RPBE on r2SCAN geometries predicts that dissolved Mn in V2N (space group P-31m) (rich limits set by the pure elements or spontaneous vacancies, ignoring other compounds) (remark: the same calculation in r2SCAN missed its lab check) has an equilibrium activation energy for diffusion by the V vacancy mechanism, relative to its most stable site (V-rich limit) of 4.53 eV and an equilibrium activation energy for diffusion by the V vacancy mechanism, relative to its most stable site (N-rich limit) of 3.25 eV.